Simulation summary

With r2SCAN+rVV10 on rescaled r2SCAN geometries, we obtain for Ar bound to a monovacancy in ruthenium [P63/mmc, no. 194] (Ar next to 12 Ru) (remark: not checked against measurements; the small cell strains the interstitial, raising its energy) a vacancy trapping energy of interstitial argon neglecting zero-point energy (positive when trapping is favorable) of 8.23 eV and an energy released when the vacancy captures an interstitial Ar atom (positive if exothermic, with r²SCAN zero-point correction) of 8.28 eV.